First-principles data

[rev-vdW-DF2] clean iridium (111) surface, ordered monolayer of the amine C8H19N (R-NH2 → RNH2*, R = octyl) (remark: this kind of calculation missed its lab check): packing density with the lowest energy per molecule (out of 3.93, 4.49 and 5.24) = 3.93 molecules/nm²
[RPBE-D3//r2SCAN+rVV10] SiH2I2 adsorbed on the clean In0.5Ga0.5As(110) surface, molecular adsorbate, areal density 0.69 nm⁻² (remark: the same calculation in r2SCAN+rVV10 missed its lab check; the alloy is an ordered stand-in; at best metastable, as a reacted form is lower in r2SCAN+rVV10): adsorption energy (negative if bound) = -0.75 eV
[rev-vdW-DF2] reaction Ru(dmbd)(CO)3(g) + 17/3 O3(g) → Ru(s) + 6 CO2(g) + 3 CO(g) + 5 H2O(g), dmbd: 2,3-dimethylbutadiene (remark: this method missed its lab check, putting depositions too far uphill): electronic reaction energy = -39.72 eV, reaction free energy with each gas at 1 bar (200 °C) = -44.56 eV, reaction free energy with each gas at 1 bar (300 °C) = -45.57 eV, reaction free energy with each gas at 1 bar (400 °C) = -46.58 eV
[PBE0-D3(BJ)/SMD//B3LYP-D4 with no outer waters] aqueous conversion of [Ce(C9H6NO)(H2O)6]²⁺ (square antiprismatic, doublet, ligand bound by 1 phenolic O and 1 ring N) to [Ce(C9H6NO)(H2O)8]²⁺ (tricapped trigonal prismatic, doublet, ligand bound by 1 phenolic O), balanced by liquid water; ligand, in any protonation state: 8-hydroxyquinolinate (remark: not checked against measurements): standard Gibbs energy change at 25 °C = 25.2 kJ/mol
[HISS + one-dimensional multiphonon theory with HSE06 coupling] quartz (silicon(IV) oxide) in P3_221, no. 154, N_O-Li_i pair, spin magnetic moments of 1 and 0 μB in charge states +1 and 0, respectively (remark: such values missed their lab check badly, and real capture can be far faster): direct multiphonon capture cross-section at 300 K (hole capture at charge 0) = 2.3e-20 cm²
[G0W0@ωB97X-D3(BJ)//ωB97X-D3(BJ)] gaseous RuH2(CO), name: carbonyldihydridoruthenium (remark: not checked against measurements): binding energy of occupied level 1 (counted from the highest, with levels of like energy grouped) = 8.5 eV, binding energy of occupied level 2 (counted from the highest, with levels of like energy grouped) = 9.2 eV, binding energy of occupied level 3 (counted from the highest, with levels of like energy grouped) = 11.3 eV, binding energy of occupied level 4 (counted from the highest, with levels of like energy grouped) = 11.6 eV, binding energy of occupied level 5 (counted from the highest, with levels of like energy grouped) = 15.1 eV, binding energy of occupied level 6 (counted from the highest, with levels of like energy grouped) = 18.3 eV
[r2SCAN molecular dynamics] m-HfO2(-111) bearing 2.3 nm⁻² terminal and 2.3 nm⁻² bridging OH, then with F substituted for OH at 3.1 nm⁻², recoil ejection of HfF from the surface, one trajectory at a recoil energy of 22.49 eV, collective outward-normal kick to HfF including bridging ligands, 6 Hf-O and 1 F-Hf surface bonds, Hf 2.66 Å below the highest atom, 1.31 nm² cell, 0 K (remark: may be off, as the trajectory didn't conserve energy well): gain in potential energy (at 11.8 fs) = 1.96 eV, gain in potential energy (at 23.8 fs) = 4.16 eV, gain in potential energy (at 35.8 fs) = 6.06 eV, gain in potential energy (at 49.3 fs) = 7.86 eV, gain in potential energy (at 65.8 fs) = 10.16 eV, gain in potential energy (at 82.3 fs) = 11.38 eV
[HSE06 ΔSCF on r2SCAN geometries] In-Ga-O in the amorphous phase (In:Ga at. ratio 2:1), O atom (of those within 4 Å) whose 1s level changes most at an O vacancy holding one H (charge +1) (remark: not checked against measurements; a learned potential made the glass; some sites aren't minima in HSE06; some sites include a lasting rearrangement of the glass): scatter (1σ) of the core-level O 1s binding-energy shift (over 24 sites) = 0.39 eV
[r2SCAN] diamond cubic Si in Fd-3m, Sb on Si's site next to interstitial N, in its lowest form at each charge: lowest principal value of the elastic dipole (positive if it expands the crystal) (charge 0) = 7.5 eV, middle principal value of the elastic dipole (positive if it expands the crystal) (charge 0) = 8.3 eV, highest principal value of the elastic dipole (positive if it expands the crystal) (charge 0) = 18.8 eV
[RPBE//rev-vdW-DF2] reaction of adsorbed hfac with adsorbed H2O2 to give adsorbed Hhfac and adsorbed OOH on Cu(111), Hhfac: hexafluoroacetylacetone (enol), hfac: hexafluoroacetylacetonate (remark: a lower minimum lies just before the saddle): activation barrier from the separately adsorbed reactants = 0.02 eV
[RPBE//rev-vdW-DF2] CH* → C* + H* on Al/Ru-terminated RuAl(110) (remark: not checked against measurements): reaction energy (each species adsorbed separately) = 0.03 eV
[LDA on r2SCAN+rVV10 geometries] unsupported 6-cation-layer (001) slab cleaved from ferroelectric o-Hf0.5Zr0.5O2 (Pca21), polar c axis, alternate Hf and Zr layers, 1 × 2 in-plane cell, OH⁻/H⁺ passivation (2 of each, OH⁻ on the positive face, H⁺ on the negative face), 1 Ca-for-Hf substitution and 1 O vacancy per 53 Å² cell, dopants in the outermost cation plane at the positive face (remark: the same calculation in r2SCAN+rVV10 missed its lab check; includes a lasting rearrangement of the host; includes a rearrangement of a face with the dopants in the middle): segregation energy from the film's middle (negative if favorable) = -0.643 eV per Ca